At the r2SCAN level, a Ge monovacancy near the interface between GeO2 and Ge(001) (2.1 Å into the Ge from interface 1, at a site bonded to 4 Ge) (remark: one site in one model; one charge is only metastable; includes a wider rearrangement of the stack; its rebonding leaves an atom further out short of a bond; not converged with the cell's size; the same calculation in HSE06 missed its lab check) shows a Fermi energy relative to the Ge VBM at which charge states -3 and -4 are equally stable of 0.40 eV.